DFT results

compound; symmetry; theory; bulk modulus [GPa]
Ti4Co2Al3Ga3; I4/mmm; PBEsol; 140
Cs2TeBr4I2; C2/m; PET-OMAD-S+D3(BJ) (machine-learned potential); 19
YRhP; P-62m; PET-OMat-S (machine-learned potential); 132
CuAgHgSiTe4; I-4; PBEsol; 52